DFT results

IrBa8O2 [P-1], neutral C interstitial (C_i), supercell size: 33 atoms by hybrid DFT (HSE06) -> density of states within about 0.4 eV of the Fermi level 0.715 states/eV per atom
Y3Ca, (0001) thin film, ~11 Å slab cut parallel to {0001} of the hexagonal parent structure, with La occupying the outermost Ca sites by LDA+SOC -> density of states within about 0.2 eV of the Fermi level 2.061 states/eV per atom
ZnCu2Zr (110) surface [Fm-3m], d_slab = 10.8 Å by MS1 (remark: doubtful: it includes the strain energy of another functional's geometry) -> surface energy 1.8 J/m²
melilite-type CuBa2Ge2O7 by PBEsol+U -> net moment 0.1 μB per atom
CdCu2SiSe3Te (010) surface [Cm], d_slab = 8.2 Å by HSEsol -> theoretical smallest direct gap 2.229 eV
CaWO4 [I41/a] by AK13 -> theoretical widest gap near the Fermi level 4.619 eV, theoretical gap between filled and empty levels 4.619 eV
Al2Ti6N [Fm-3m], Hf-for-Ti substitution (Hf_Ti), 1 out of 24 by DFT (r2SCAN) (remark: doubtful: the cells may differ in a second way, such as a distortion that only some of them made, so their differences needn't come from the stated change) -> substitution energy 0.2 eV
FeZr3 (100) surface [Cmcm], d_slab = 4.9 Å by r²SCAN+rVV10 -> net moment 0.2 μB per atom
Mn3Hf2Ge (10-10) surface [P63/mmc], d_slab = 12.8 Å by DFT (PBEsol) -> surface energy 2.7 J/m²
SnIrSe4 [C2/m] by rVV10 -> lowest optical phonon at the zone centre (negative if imaginary) 58.18 cm⁻¹
Mo3TaSe6Te2 [P3m1], Sb-for-Mo substitution (Sb_Mo) (site 2 of 3), 1 out of 9 by r²SCAN+rVV10 -> substitution energy 3.7 eV
V2Se3 (010) surface [Cm], d_slab = 20.6 Å by BEEF-vdW -> net moment 0.1 μB per atom